First-principles data

- Al2Se3 (space group Cc, no. 9): r2SCAN shear modulus 23 GPa, Young's modulus 57 GPa
- gamma-Fe2SiO4 (space group Fd-3m, no. 227): HSE06 magnetic moment 0.0 μB/atom
- Co2BaP4 (space group I4/mmm, no. 139): r2SCAN (remark: the magnetic order is undecided) magnetic moment 0.0 μB/atom
- AlNb4 (space group Fmmm, no. 69), (001) surface: r2SCAN surface energy 2.1 J/m2
- WCuRbTe4 (space group I-4, no. 82): r²SCAN+rVV10 theoretical band gap 0.8 eV
- MgSi2B12 (space group Cm): r2SCAN bulk modulus 165 GPa
- NiAcO3 (space group Pm-3m, no. 221): r2SCAN mean surface energy of the equilibrium shape 1.51 J/m², flatness of the equilibrium shape 1, elongation of the equilibrium shape 1, sphericity of the equilibrium shape 0.97, formation energy of a 5 nm particle -2.344 eV per atom
- ZnMg2N2 (space group P-4m2, no. 115): a learned potential, on a structure that the potential relaxed and DFT didn't volume by a learned potential, on a structure that it relaxed and DFT didn't 12.62 Å³ per atom, formation energy by a learned potential, on a structure that it relaxed and DFT didn't -0.262 eV per atom, energy above rivals by a learned potential, on a structure that it relaxed and DFT didn't 374 meV per atom
- ilmenite TiCdO3, (0001) surface, on: cation: r²SCAN+U adsorption energy of H2O on a metal or metalloid ion -0.90 eV, adsorption energy of NH3 on a metal or metalloid ion -1.01 eV, adsorption energy of H2O on a metal or metalloid ion less that of NH3 0.11 eV
- AlP (space group Pm-3n, no. 223): r2SCAN magnetic moment 0.0 μB/atom
- AlZnCu2Pt4 (space group P4/mmm, no. 123), (112) surface: RPBE adsorption energy of O by RPBE 0.57 eV
- Fe3Al2O2N (space group P-3m1): r2SCAN density 5.40 g/cm³, energy above competing phases 244 meV/atom, cohesive energy 5.39 eV/atom, states at Fermi level 0.33 per eV per atom
- Ca2SiSe4 (space group Fd-3m, no. 227): r2SCAN magnetic moment 0.0 μB/atom
- SnZrSr2O6 (space group P2_1/c, no. 14): r2SCAN density 5.89 g/cm³, energy above competing phases -15 meV/atom, cohesive energy 6.01 eV/atom
- CdBe3S4 (space group I-42m): HSE06 theoretical band gap 4.1 eV
- Rh2Sr3 (space group P4/mbm, no. 127): r2SCAN shear modulus 18 GPa, Young's modulus 46 GPa